DFT results

[r²SCAN] WVS₂Se₂ (P6̄m2) (remark: doubtful: it includes the strain energy of another functional's geometry): heat of formation = -0.82 eV/atom
[r²SCAN] ordered AlP₀.₂Sb₀.₈ (I4̄), at 4.5 GPa: directional harmonic mean hole mass ⟨1/m_h*⟩⁻¹ = 0.280 m_0